LAK on r²SCAN geometries predicts that an In atom (bonded to 5 O at 2.08 to 2.22 Å) in low-density non-crystalline InGaZnO4 (mass density 4.75 g/cm³) (pristine structure from quench run 4) (remark: such values missed their lab check, which had only other elements; a learned potential made the glass) has a nuclear quadrupole interaction constant C_Q(¹¹⁵In) of -262 MHz.